RPA@r2SCAN gives Mo2NiRh in Pmm2 (remark: doubtful: it includes the strain energy of another functional's geometry) an E_f of -0.08 eV atom⁻¹.
GGA-PBEsol predicts that RbKCl2 in Fm-3m has an E_f of -1.95 eV atom⁻¹.
AM05 predicts that orthorhombic Au4 Ga1 In2 La2 Zn1 in #21 has an E_f of -0.54 eV atom⁻¹.
MS0 gives AuNO3 in R-3c an E_f of 0.20 eV atom⁻¹.
r²SCAN predicts that rhombohedral Be1 Pb4 S1 Se4 in #160 has an E_f of -0.50 eV atom⁻¹.
HSE predicts that InBPSb in Pmm2 has an E_f of 0.04 eV atom⁻¹.
GGA-PBEsol predicts that trigonal potassium hexafluorobismuthate(V) (KBiF6) in #149 has an E_f of -2.21 eV atom⁻¹.
PBEsol+D3(BJ) predicts that tetragonal B2 C2 Ca1 in #140 has an E_f of -0.38 eV atom⁻¹.
LDA gives cubic Cs1 H6 Ir1 K1 Rb1 in #216 an E_f of -0.49 eV atom⁻¹.
RPA@r2SCAN predicts that cubic trilithium arsenide (Li3As) in #225 (remark: doubtful: it includes the strain energy of another functional's geometry) has an E_f of -0.79 eV atom⁻¹. In the lab, Li3As (P63/mmc) shows a formation enthalpy of -340 kJ/mol.
HSE gives rhombohedral Ag1 In1 S1 Se1 in #166 an E_f of -0.40 eV atom⁻¹.
HSE gives In2TaAlB8 in P6/mmm an E_f of 0.03 eV atom⁻¹.
r2SCAN+rVV10+SOC gives trigonal Al3 Ir1 Ti1 in #156 an E_f of -0.52 eV atom⁻¹.
vdW-DF gives Pt4Ag6LiAu in I4/mmm (remark: doubtful: it includes the strain energy of another functional's geometry) an E_f of 0.01 eV atom⁻¹.
GGA-PBEsol predicts that rhombohedral Ga1 Ge1 Pb1 in #166 has an E_f of 0.24 eV atom⁻¹.
HSE06+D3(BJ) predicts that trigonal S6 Ti1 V1 Zr1 in #156 has an E_f of -1.47 eV atom⁻¹.